Simulation summary

BiYNa₂Te₃Se (space group Pm) was studied in PET-MAD-S 1.6 (machine-learned potential), where its V/N equals 31 Å3/atom.

Within r²SCAN, rubidium tantalum fluoride (RbTaF₃) (space group Pm3̄m) is found to have a V/N of 16 Å3/atom.